DFT results

Q: What does DD-RSH-CAM give for an interstitial Co atom (Co_i) in ZrSiO4 (zirconium silicate) (I4_1/amd)?
A: The distance from the Co atom to its nearest neighbour, O (charge +4) is 1.90 Å, the distance from the Co atom to its nearest neighbour, O (charge +3) is 1.91 Å, the distance from the Co atom to its nearest neighbour, O (charge +2) is 1.94 Å, the distance from the Co atom to its nearest neighbour, O (charge +1) is 1.97 Å and the distance from the Co atom to its nearest neighbour, O (charge -2) is 2.03 Å.